First-principles data

| Compound | Symmetry | Case | Method | Remark | Result |
|---|---|---|---|---|---|
| AcLaLi2F8 | I-4, no. 82 | - | r²SCAN | - | Ac 5f PDOS per atom integrated over occupied states 0.4; occupied Ac 5f band centre relative to the VBM -1.13 eV; F 2p PDOS per atom integrated over occupied states 5.6; occupied F 2p band centre relative to the VBM -0.99 eV |
| Rb2PdI2Cl2 | Pmm2 | - | HSE06 | - | calculated Eg 2.0 eV |
| AlHg2CsS4 | I222, no. 23 | - | r²SCAN+rVV10 | - | average Cs Bader charge 0.81 e; average Hg Bader charge 0.52 e; average Al Bader charge 2.34 e; average S Bader charge -1.05 e |
| Tm2Pt | Pnma | - | r²SCAN | - | resistivity–mean free path product along the worst axis 39.2 ×10⁻¹⁶ Ω m² |
| NiZrAs | P-6m2, no. 187 | - | r²SCAN | metallic, and in good metals electrons carry most of the heat | ratio of bulk modulus to shear modulus 1.97; P-wave velocity VP 5.90 km s⁻¹; S-wave velocity VS 3.25 km s⁻¹; mean sound speed 3.62 km s⁻¹; θ_Debye 428 K; glass limit of κ_lat 1.1 W/m-K |
| CdBiO2Cl | P21/m, no. 11 | - | r²SCAN+rVV10 | - | average Bader volume per Bi atom 21.6 Å3; average Bader volume per Cd atom 15.5 Å3; average Bader volume per O atom 13.6 Å3; average Bader volume per Cl atom 28.4 Å3 |
| La5Sb3 | P63/mcm | - | r²SCAN+rVV10 | - | shortest La–Sb bond length 3.22 angstrom; smallest lanthanum–lanthanum separation d_min 3.32 angstrom |
| Ni3Ca2Sr2C5 | C2/m, no. 12 | - | r²SCAN | - | unscreened intraband plasma energy 1.55 eV; minimum unscreened plasma energy over polarizations 0.94 eV; ħω of the lowest plasmon 11.39 eV; solar absorptance at zero transmittance 63 %; T_vis of a 10 nm film 45 %; hyperbolic bandwidth 0.00 eV |
| AuNi6W | P4/mmm, no. 123 | - | r²SCAN | - | average Bader volume per W atom 13.2 Å3; average Bader volume per Ni atom 10.8 Å3; average Bader volume per Au atom 17.0 Å3 |
| PtLa6As2 | P-62m, no. 189 | - | r²SCAN+rVV10 | - | total spin moment (SOC included) 0.58 μB per formula unit |
| Ag2Sr8P | C2/m, no. 12 | - | r²SCAN+rVV10 | - | resistivity–mean free path product along the worst axis 86.7 ×10⁻¹⁶ Ω m²; current spin polarization -26 % |
| SnRuNiSc | F-43m, no. 216 | Mössbauer hyperfine parameters of 99Ru | r²SCAN | - | isomer shift (IS) at the Ru site relative to Ru metal -0.45 mm/s; ruthenium nuclear quadrupole coupling e²Qq 0.00 mm/s |